DFT results

rev-vdW-DF2//r2SCAN+rVV10 gives the reaction SiMe3(NMe2) → C5H14NSi* + H* (by C-H scission; SiMe3(NMe2) = (dimethylamino)trimethylsilane) on clean Rh(111) (0.99 nm² periodic slab model) (remark: not checked against measurements; its electronic state is in doubt; r2SCAN+rVV10's magnetism here may be an artefact) an energy of the adsorbed products relative to the separated reactants, with surface annealing of -1.50 eV.
optB88-vdW//r2SCAN+rVV10 gives bis(ethylcyclopentadienyl)ruthenium adsorbed on a full inhibitor layer of butanethiol (bound by BuSH → C4H9S* + ½ H2; 6.1 per nm²) on clean W(110) (1.48 nm² periodic slab model) (remark: not checked against measurements) an E_ads of the molecule (negative = bound) of -0.61 eV.
rev-vdW-DF2//r2SCAN+rVV10 predicts that the reaction HfCl4 → HfCl3* + Cl* at a full inhibitor layer of bis(dimethylamino)dimethylsilane (bound by SiMe2(NMe2)2 + H* → SiC4H12N* + C2H7N; 1.4 per nm²), less one molecule per cell, on Cu2O(100) with 5.6 bridging OH per nm² (a model of copper's native oxide) (1.43 nm² cell) (remark: not checked against measurements; in the adsorbed product the ligand only bridges to the surface) has a reaction energy to the adsorbed products, relative to the separated reactants of -1.50 eV.
RPBE//r2SCAN+rVV10 gives the reaction C2F3O* + H2 → C2HF3O + H* at a full inhibitor layer of CF3COOH (bound by CF3COOH → C2OF3* + O* + ½ H2; 3.9 per nm²) on clean Mo(110) (1.54 nm² periodic slab model) (remark: r2SCAN+rVV10 missed its lab check on layers' densities and losses; a lower path may exist) a TS energy relative to separated reactants of 0.57 eV and a maximum barrier from a local minimum on the reaction path of 0.08 eV.
transition-state theory on r2SCAN+rVV10 gives the reaction HfCl4 → HfCl3* + Cl* at a full inhibitor layer of trimethoxy(propyl)silane (bound by Si(nPr)(OMe)3 → SiC6H15O3* + ½ H2; 1.4 per nm²) on clean Co(0001) (at a gas pressure of 10 Pa, in a 1.47 nm² simulation cell) (remark: not checked against measurements; a higher saddle may lie on the way; no saddle was found; the products lie above the transition state; with estimated vibrations) a log10 of the site-normalised forward rate (s⁻¹) at 250 °C, reverse step neglected of 4.1.
transition-state theory on rev-vdW-DF2//r2SCAN+rVV10 predicts that the reaction HfCl4 → HfCl3* + Cl* at a full inhibitor layer of butyltrihydroxysilane (bound by Si(nBu)(OH)3 + OH* → SiC4H11O3* + H2O; 4.2 per nm²) on amorphous HfO2 with 6.7 OH per nm² (1.19 nm² cell, gas at 10 Pa) (remark: not checked against measurements; a lower path may exist; from a constrained structure, not a true saddle; one patch of a glass that a learned potential made; the reference layer relaxed to a lower form; the top is only an upper limit; the top may be a constrained point on the way into the layer; with estimated vibrations) has a log10(k/s⁻¹) from the adsorbed state at 250 °C of -0.4.
rev-vdW-DF2//r2SCAN+rVV10 gives the reaction Ru(dmbd)(CO)2* + H2 → RuH(dmbd)(CO)2* + H* (with that H on an atom that held the fragment) on amorphous MoO3 with 4.1 OH per nm² (a model of molybdenum's native oxide), carrying the product of Ru(dmbd)(CO)3 → Ru(dmbd)(CO)2* + CO (1.46 nm² periodic slab model) (remark: not checked against measurements; from a constrained structure, not a true saddle; its electronic state is in doubt; one patch of a glass that a learned potential made; the adsorbed and transition states count from slightly different forms of the surface; the precursor's own reaction is doubtful; the reference surface relaxed to a lower form) an activation barrier relative to the adsorbed state of 0.55 eV.
transition-state theory on r2SCAN+rVV10 gives the reaction Cl* + Si3H8 → SiH3* + SiH2(SiH3)Cl on Si(100)-(2×1), with one Cl on each dimer atom (1.18 nm² cell, gas at 10 Pa) (remark: this method missed its lab check on sticking probabilities; a higher saddle may lie on the way; a lower path may exist; other bonds change too; the saddle covers only part of the step) a log10 of the frequency factor for reaction of the adsorbed molecule in s⁻¹ at 250 °C of 10.3 and a log10(k/s⁻¹) from the adsorbed state at 250 °C of -5.5.
transition-state theory on optB88-vdW//r2SCAN+rVV10 predicts that tricarbonyl(trimethylenemethane)ruthenium adsorbed on a full inhibitor layer of phenol (bound by phenol → C6H5O* + H*; 1.7 per nm²), less one molecule per cell, on amorphous Si3N4 with surface densities of 4.3 NH2 and 4.3 NH per nm² (1.16 nm² periodic slab model) (remark: not checked against measurements; one patch of a glass that a learned potential made; the slab has a lower form; with estimated vibrations) has an Arrhenius parameter E_a of molecular desorption at 250 °C of 0.82 eV, a base-10 logarithm of the rate constant for desorption of the intact molecule in s⁻¹ at 150 °C of 7.8, a base-10 logarithm of the rate constant for desorption of the intact molecule in s⁻¹ at 250 °C of 9.6 and a base-10 logarithm of the rate constant for desorption of the intact molecule in s⁻¹ at 350 °C of 10.9.
transition-state theory on optB88-vdW//r2SCAN+rVV10 gives the reaction MoO2Cl2 → MoO2Cl* + Cl* (opening one of the surface's Si-Ge bonds) on H-terminated Si0.5Ge0.5(100)-(2×1) (one H per dimer atom) (at a gas pressure of 10 Pa, in a 1.22 nm² simulation cell) (remark: r2SCAN+rVV10 missed its lab check on sticking probabilities; one random arrangement of the alloy; the product can fall back, so it assumes a further step that takes 1 s; with estimated vibrations) a log10 of the net rate per site in s⁻¹ at 150 °C, ignoring competing reactions of -12.0, a log10 of the net rate per site in s⁻¹ at 250 °C, ignoring competing reactions of -11.3, a log10 of the net rate per site in s⁻¹ at 350 °C, ignoring competing reactions of -11.6 and a log10 of the net rate per site in s⁻¹ at 450 °C, ignoring competing reactions of -11.9.
transition-state theory on optB88-vdW//r2SCAN+rVV10 gives MoO2Cl2 adsorbed on a full inhibitor layer of aniline (bound by aniline → C6H6N* + H*; 4.5 per nm²), less one molecule per cell, on pristine C54-TiSi2(001) (at a gas pressure of 10 Pa, in a 1.57 nm² simulation cell) (remark: not checked against measurements; a ligand has nearly transferred in the adsorbed state; the slab has a lower form; with estimated vibrations) a log10(equilibrium coverage) of the molecularly adsorbed species at 400 °C, as a fraction of sites and with reactions neglected of 0.0.
r2SCAN+rVV10 gives bis(ethylcyclopentadienyl)ruthenium adsorbed on a full inhibitor layer of butyltrihydroxysilane (bound by Si(nBu)(OH)3 → SiC4H11O3* + ½ H2; 5.4 per nm²), less one molecule per cell, on bare Cu(111) (1.48 nm² cell) (remark: not checked against measurements; the reference layer relaxed to a lower form) an E_ads of the molecule (negative = bound) of -0.56 eV.
transition-state theory on r2SCAN+rVV10 predicts that the reaction C2H5O* + H2O → EtOH + OH* at a full inhibitor layer of ethanol (bound by EtOH → C2H5O* + ½ H2; 4.2 per nm²) on clean Pt(111) (at a gas pressure of 10 Pa, in a 1.67 nm² simulation cell) (remark: this method missed its lab check on layers' densities and losses; other bonds change too) has an activation energy for reaction out of the adsorbed state from the Arrhenius equation at 250 °C of 1.27 eV, a log10 of the frequency factor for reaction of the adsorbed molecule in s⁻¹ at 250 °C of 13.3, a log10(k/s⁻¹) from the adsorbed state at 250 °C of 1.0, a log10 of the reverse rate constant in s⁻¹ at 250 °C of 5.6, an Arrhenius-form activation energy for release of the gaseous product from the surface at 250 °C of 0.84 eV and a log10 A (s⁻¹) for desorption of the gaseous product at 250 °C of 16.9.
transition-state theory on optB88-vdW//r2SCAN+rVV10 (no better than guessing on published processes) gives the initial uptake of bis(cyclopentadienyl)dimethylhafnium with no inhibitor on bare Cu(111) versus AlN(0001), with NH2 on three in four of the top Al atoms and NH3 on the rest (precursor at 10 Pa) (remark: r2SCAN+rVV10 missed its lab check on sticking probabilities; first steps on ideal surfaces, not a film's selectivity; the limits are for a further step that takes 1 s or no time; this approach missed its lab check on selectivity; uptake on AlN is rough; uptake on Cu(111) may be too high) a log10 uptake-rate ratio, Cu(111) over AlN, at 150 °C (lower bound) of 13.9, a log10 uptake-rate ratio, Cu(111) over AlN, at 250 °C (lower bound) of 11.4, a log10 uptake-rate ratio, Cu(111) over AlN, at 350 °C (lower bound) of 9.7, an upper limit of the common logarithm of the uptake rate on Cu(111) divided by that on AlN, 150 °C of 17.8, an upper limit of the common logarithm of the uptake rate on Cu(111) divided by that on AlN, 250 °C of 14.3 and an upper limit of the common logarithm of the uptake rate on Cu(111) divided by that on AlN, 350 °C of 11.9.
transition-state theory on rev-vdW-DF2//r2SCAN+rVV10 gives the reaction [C4H10N]* + MoO2Cl2 → Cl* + [C4H10N]MoO2Cl* at a full inhibitor layer of butylamine (bound by BuNH2 → C4H10N* + ½ H2; 5.6 per nm²), less one molecule per cell, on bare TiN(100) (1.78 nm² cell, gas at 10 Pa) (remark: not checked against measurements; from a constrained structure, not a true saddle; in the adsorbed product the ligand only bridges to the surface; no saddle was found; the product can fall back, so it assumes a further step that takes 1 s; the separated products may be too high; with estimated vibrations) a log10 of the net rate per site in s⁻¹ at 250 °C, ignoring competing reactions of -1.5, a log10 of the net rate per site in s⁻¹ at 400 °C, ignoring competing reactions of -1.2 and a log10 of the net rate per site in s⁻¹ at 550 °C, ignoring competing reactions of -1.0.
transition-state theory on HSE06-D3(BJ)//r2SCAN+rVV10 predicts that H2 adsorbed on a full inhibitor layer of butanoic acid (bound by nPrCOOH + OH* → C4H7O2* + H2O; 0.7 per nm²) on SiOCH model surface of methylated a-SiO2 (2.8 Si-CH3/nm², 1.4 OH/nm²) (1.45 nm² periodic slab model) (remark: r2SCAN+rVV10 missed its lab check on layers' densities and losses; one patch of a glass that a learned potential made; the slab may have a lower form) has an Arrhenius parameter E_a of molecular desorption at 250 °C of 0.03 eV, a base-10 logarithm of the rate constant for desorption of the intact molecule in s⁻¹ at 150 °C of 11.7, a base-10 logarithm of the rate constant for desorption of the intact molecule in s⁻¹ at 250 °C of 11.8, a base-10 logarithm of the rate constant for desorption of the intact molecule in s⁻¹ at 350 °C of 11.9 and a base-10 logarithm of the rate constant for desorption of the intact molecule in s⁻¹ at 450 °C of 11.9.
optB88-vdW//r2SCAN+rVV10 predicts that the reaction O-H* + Ru(dmpd)2 → O-Ru(dmpd)* + Hdmpd (Ru(dmpd)2 = bis(2,4-dimethylpentadienyl)ruthenium) on amorphous TiO2 with 4.1 OH per nm² (1.46 nm² cell) (remark: not checked against measurements; one patch of a glass that a learned potential made) has a reaction energy between isolated reactants and isolated products, surface annealed of 0.09 eV.
transition-state theory on rev-vdW-DF2//r2SCAN+rVV10 predicts that the reaction TaCl5 → TaCl4* + Cl* at a full inhibitor layer of (dimethylamino)trimethylsilane (bound by SiMe3(NMe2) → SiC5H14N* + ½ H2; 1.9 per nm²), less one molecule per cell, on clean Ru(0001) (at a gas pressure of 10 Pa, in a 1.57 nm² simulation cell) (remark: not checked against measurements; an unconfirmed saddle; the product can fall back, so it assumes a further step that takes 1 s; with estimated vibrations) has a log10 of the net rate per site in s⁻¹ at 250 °C, ignoring competing reactions of -0.2, a log10 of the net rate per site in s⁻¹ at 400 °C, ignoring competing reactions of -0.1 and a log10 of the net rate per site in s⁻¹ at 550 °C, ignoring competing reactions of 0.1.
transition-state theory on ωB97M-V//r2SCAN+rVV10 predicts that tricarbonyl(trimethylenemethane)ruthenium adsorbed on a full inhibitor layer of aniline (bound by aniline → C6H6N* + H*; 2.7 per nm²), less one molecule per cell, on clean amorphous Al2O3 (1.11 nm² periodic slab model) (remark: not checked against measurements; one patch of a glass that a learned potential made; with estimated vibrations) has an Arrhenius parameter E_a of molecular desorption at 250 °C of 0.90 eV, a base-10 logarithm of the rate constant for desorption of the intact molecule in s⁻¹ at 150 °C of 6.8, a base-10 logarithm of the rate constant for desorption of the intact molecule in s⁻¹ at 250 °C of 8.9 and a base-10 logarithm of the rate constant for desorption of the intact molecule in s⁻¹ at 350 °C of 10.2.
transition-state theory on optB88-vdW//r2SCAN+rVV10 (no better than guessing on published processes) gives the initial uptake of tetrakis(tert-butoxo)hafnium with no inhibitor on bare TiN(100) versus amorphous HfO2 with 6.7 OH per nm² (precursor at 10 Pa) (remark: r2SCAN+rVV10 missed its lab check on sticking probabilities; first steps on ideal surfaces, not a film's selectivity; one patch of a glass that a learned potential made; this approach missed its lab check on selectivity; uptake on TiN(100) may be too high) a log10 of the uptake rate on TiN(100) over that on HfO2 at 150 °C of 0.0, a log10 of the uptake rate on TiN(100) over that on HfO2 at 250 °C of 0.0 and a log10 of the uptake rate on TiN(100) over that on HfO2 at 350 °C of 0.0.
RPBE//r2SCAN+rVV10 gives the reaction SiMe3(NMe2) → SiMe3* + NMe2* (SiMe3(NMe2) = (dimethylamino)trimethylsilane) on bare β-Mo2N(001) (1.44 nm² cell) (remark: not checked against measurements; its electronic state is in doubt; r2SCAN+rVV10's magnetism here may be an artefact; the path was followed in a higher electronic state; the slab has a lower form) a reaction energy to the adsorbed products, relative to the separated reactants of 1.00 eV.
optB88-vdW//r2SCAN+rVV10 gives the reaction MoF6 → MoF5* + F* on hydroxylated h-La2O3(0001) with 10.0 OH nm⁻² (1.20 nm² periodic slab model) (remark: r2SCAN+rVV10 missed its lab check on barriers; other bonds change too; the slab has a lower form; the surface has many forms, and lower ones may exist) a TS energy relative to separated reactants of -2.54 eV.
r2SCAN+rVV10 gives the reaction Ru(EtCp)2 → C14H17Ru* + H* (by C-H scission; Ru(EtCp)2 = bis(ethylcyclopentadienyl)ruthenium) on bare NiAl(110) slab (0.92 nm² periodic slab model) (remark: crowded by its periodic images) a d_TS(C–H) of the bond cleaved in the reaction of 1.69 Å, a lower bound on ν_imag of the transition state of 666 1/cm and a zero-point energy correction to the transition-state energy relative to the separated reactants of -0.21 eV.
optB88-vdW//r2SCAN+rVV10 predicts that the reaction O-[C3H9Si]* + Hf(NMe2)4 → O-Hf(NMe2)3* + [C3H9Si]NMe2 (Hf(NMe2)4 = tetrakis(dimethylamido)hafnium) at a full inhibitor layer of (dimethylamino)trimethylsilane (bound by SiMe3(NMe2) + H* → SiC3H9* + C2H7N; 2.8 per nm²), less one molecule per cell, on hydroxylated wurtzite ZnO(0001), with 5.6 bridging OH per nm² (1.44 nm² cell) (remark: not checked against measurements; an unconfirmed saddle; the polar slab has an unscreened field) has a TS energy relative to separated reactants of -0.29 eV and an activation barrier relative to the adsorbed state of 1.48 eV.